Calculations on NbMoPt6 in P4/mmm (-1.5% biaxial strain in the (001) plane) with MN15-L yield a magnetic moment of 0.4 μB/atom.

Calculations on Fe4IrMnSi2 in P-4m2 with GGA-PBEsol yield a magnetic moment of 1.0 μB/atom.

Calculations on FePd6Ir in P4/mmm with TM (remark: doubtful) yield a magnetic moment of 0.4 μB/atom.

Calculations on Ca2LuRuO6 in P4/mmm with GGA-PBEsol yield a magnetic moment of 0.2 μB/atom.